Calculated properties

Mg-Ti-Pt compound MgTi₂Pt₂ (space group P4/mbm) | MACE-MPA-0 (machine-learned potential) | Voigt–Reuss–Hill shear modulus 38.41 GPa | E_Hill 105.6 GPa | elastic modulus C11 182.0 GPa | elastic modulus C12 128.8 GPa | elastic modulus C13 125.5 GPa | elastic modulus C33 152.3 GPa